Computed values

Formula; Case; Functional; Remark; Result
F-terminated β-Ga2O3(010) (11.6 F/nm²); "ligand transfer F* + SiCl4 → Cl* + SiFCl3, which hands Cl to a top Ga atom (originally bonded to 3 F and 2 O; already with 2 Cl in place of as many F), 1.37 nm² surface cell"; HSE06-D3(BJ)//r2SCAN+rVV10; "r2SCAN+rVV10 missed its lab check on barriers; other bonds change too; the surface is metastable, as it has a lower form"; transition-state energy relative to the adsorbed products 2.43 eV
the reaction Al(N(CH3)2)3* + TiF4* → Al(N(CH3)2)3F* + TiF3* on Al-terminated Al3Ti(110); -; RPBE//rev-vdW-DF2; this method puts whole depositions too far uphill; ΔE_rxn (species adsorbed separately) 0.90 eV